Simulation summary

Task: estimate the r2SCAN meta-GGA result for As in place of Si at the interface of TiC(111) on 4H-SiC(0001) (3.05×10¹⁴ per cm²) (remark: the cell has a built-in field; a lone dopant may differ; an idealized interface; this method failed its lab check on Si and Ge).
Answer: Schottky barrier height for electrons, φBn 0.84 eV and SBH for holes 1.76 eV

Task: estimate the r2SCAN with HSE06 band edges result for TaRu on GaN(000-1) (remark: this method failed its lab check).
Answer: n-type SBH 0.40 eV and p-type SBH 2.75 eV